Calculated properties

C₁₆H₁₂BrClO₂S (P1̄) by hybrid DFT (HSE06) => theoretical least direct gap 4.27 eV, theoretical band gap with spin-orbit coupling 4.14 eV